Calculated properties

LDA gives Mg₅Zn(110) (P4/mmm) (6.7 Å film) an electronic DOS in a window of about ±0.2 eV centered on the Fermi energy of 0.480 states/eV per atom.